Simulation summary

According to GGA-PBEsol, a neutral vacant Pd site (Va_Pd) (site 4 of 4) in Pd9Ni2Te (space group P4/mmm) (24 atoms/cell) has an average outward breathing displacement of the defect's nearest neighbours of -0.038 Å and a largest host-atom relaxation distance of 0.153 Å.
According to r2SCAN+rVV10, a neutral Ga-on-P antisite in Ga4Al2PAs5 (space group R3) (48-atom cell, from the pure elements) has an E_f of 2.6 eV.
According to revTPSS, C-site P (P_C) (next to 5 Al) in Al4Zr2C5 (space group R-3m) (20% P-doped) has a DOS within ~0.4 eV of EF of 0.135 states/eV per atom.
According to BLYP, the (110) Sr4PbS5 surface (space group I4/m) (slab thickness = 6.7 Å) has an IP of 3.5 eV.
At the DFT-LDA level, a neutral Al vacancy (10-fold site) in CoAl6Ge2 (space group P31m) (27-atom cell) shows a DOS within ~0.4 eV of EF of 0.316 states/eV per atom.
At the HSE12 level, Sr4GaBi (space group C2/c) shows a DOS within ~0.4 eV of EF of 0.458 states/eV per atom.
According to r2SCAN+SOC, a neutral Au vacancy (site 2 of 7) in SrPtAu11 (space group P-1) (26-atom cell) has a DOS within ~0.4 eV of EF of 0.324 states/eV per atom.
According to HSE, a neutral Ir-on-Zr antisite (Ir_Zr) in ZrTaIr2 (space group P4/mmm) (32-atom supercell, elemental reference states) (remark: doubtful: it includes the strain energy of another functional's geometry) has an E_f of 0.4 eV.
According to HSE, Mg4TeSeS10 (space group P-1) has a calculated energy gap of 0.0 eV.
At the SG4 level, a neutral Sc-on-Ba antisite (Sc_Ba) in BaSc2Pt2 (space group I4/mmm) (25-atom supercell, elemental reference states) (remark: doubtful: it includes the strain energy of another functional's geometry) shows an E_f of 0.9 eV.
At the SevenNet-0 (machine-learned potential) level, neutral interstitial Mg (Mg_i) in Mg2ZnGa9 (space group P4/mmm) (24-atom supercell, elemental reference states) shows an E_f of -0.3 eV.
At the r²SCAN level, a neutral vacant Pt site (Va_Pt) in Ru3Pt2 (space group I4/mmm) (in the platinum-rich limit, using a cell of 25 atoms) shows an E_f of 2.2 eV.